Task: estimate the PW91 result for Sc2YCs6As3Se3 in P-62m (remark: doubtful: it includes the strain energy of another functional's geometry).
Answer: formation energy from the elements -0.8 eV per atom

Task: estimate the DFT (PBEsol) result for a (11-20) slab of YLaO3 in P3m1 (5.7 Å thick film).
Answer: specific surface energy 1.3 J m⁻²

Q: What does PBE+D3 give for the (110) surface of Ag3Br2I in I4/mmm (5.8 Å film)?
A: The electron affinity χ is 3.8 eV.

Q: What does DFT-LDA give for a (110) slab of AlCuCo in F-43m (9.7 Å thick film) (remark: doubtful)?
A: The electron work function is 4.8 eV.